reaction Mo((CH3)3CN)2(N(CH3)2)2(g) + 5 chd(g) → Mo(s) + 5 cyclo[CH2CH2CH2CH2CHCH](g) + 2 CH3C(CH2)CH3(g) + 4 HCN(g), chd: 1,3-cyclohexadiene / ωB97M-V with measured sublimation enthalpies (remark: this method missed its lab check) / ΔH(298 K) of reaction: -0.43 eV
the reaction Rh(C2H4)2Cp(g) + 1/4 CH3OH(g) → Rh(s) + 2 C2H4(g) + 5/2 C2H2(g) + 1/4 CO(g) + 1/2 H2(g) / ωB97M(2) with measured sublimation enthalpies (remark: the same calculation in ωB97M-V missed its lab check) / ΔH(298 K) of reaction: 5.38 eV
reaction Ru(tmm)(CO)3(g) + 11 O3(g) → Ru(s) + 4 CO2(g) + 3 CO(g) + 11 O2(g) + 3 H2O(g), tmm: trimethylenemethane / CCSD(T) with measured sublimation enthalpies / ΔH(298 K) of reaction: -39.69 eV
reaction Ir(EtCp)(chd)(g) + 3/2 HCHO(g) → Ir(s) + C6H6(g) + 7/2 C2H4(g) + 3/2 CO(g), chd: 1,3-cyclohexadiene / CCSD(T) with measured sublimation enthalpies / ΔH(298 K) of reaction: 0.89 eV